DFT results

Zr₂Rh₂BiSb (space group P4̄m2) by RPA@r2SCAN => mixing energy relative to ZrRhSb and ZrRhBi in the F4̄3m structure 4.477 meV per atom
Zr₄Rh₄BiSb₃ (space group P4̄3m) by SCAN (remark: doubtful: it includes the strain energy of another functional's geometry) => mixing energy relative to ZrRhSb and ZrRhBi in the F4̄3m structure 1.460 meV per atom